Calculations on the SiClN(CH3)2* → N(CH3)2* + SiCl* step on the Ni/Si-terminated NiSi(010) slab (bulk axes ordered b < a < c) with RPBE//rev-vdW-DF2 (remark: not checked against measurements) yield an energy change of the surface reaction, each species adsorbed on its own of 0.10 eV. Calculations on the Ga_Ti defect in rutile (titania) (M_tot = 2 μ_B at q = +1, M_tot = 1 μ_B at q = 0) with HISS (remark: depends on the cell's size; the host also self-traps holes; from an extrapolated curve; such barriers missed their lab check, and real ones can be far lower) yield a ΔEb for hole capture, q = 0 (classical, from potential energy curves along the configuration coordinate) of 0.09 eV and a nonradiative hole capture barrier in the Marcus approximation, charge state 0 before capture of 0.09 eV.